DFT results

Ru3MnSc2 in P-3m1
functional: PET-OMat-S (machine-learned potential)
G_H: 70.12 GPa
VRH-averaged elastic modulus E: 182.9 GPa
elastic stiffness constant C11: 252.1 GPa
elastic stiffness constant C12: 110.7 GPa
elastic stiffness constant C13: 109.7 GPa
elastic stiffness constant C33: 236.1 GPa

PdNiMn2 in P4/nmm
functional: PET-OMat-S (machine-learned potential)
remark: not the ground state
G_H: 60.60 GPa
VRH-averaged elastic modulus E: 164.2 GPa
elastic stiffness constant C11: 281.6 GPa
elastic stiffness constant C12: 117.1 GPa
elastic stiffness constant C13: 169.5 GPa
elastic stiffness constant C33: 224.8 GPa

CaBiAsO6 in P312
functional: SevenNet-0 (machine-learned potential)
G_H: 42.04 GPa
VRH-averaged elastic modulus E: 109.7 GPa
elastic stiffness constant C11: 202.0 GPa
elastic stiffness constant C12: 104.1 GPa
elastic stiffness constant C13: 49.53 GPa
elastic stiffness constant C33: 104.6 GPa

CoFe4Ta5 in P4/mmm
functional: PET-OMat-S (machine-learned potential)
G_H: 60.99 GPa
VRH-averaged elastic modulus E: 166.6 GPa
elastic stiffness constant C11: 280.8 GPa
elastic stiffness constant C12: 170.7 GPa
elastic stiffness constant C13: 167.2 GPa
elastic stiffness constant C33: 287.9 GPa